Calculations on the (1 0 1) surface of ZnFeTa4 (space group P4/mcc, tetragonal) (3.9 Å thin film) with DFT-r2SCAN yield a mean nearest-neighbour distance of 2.436 Å, a slab thickness d between the centres of the outermost atoms of 3.074 Å and a minimum distance between any two atoms of 2.227 Å.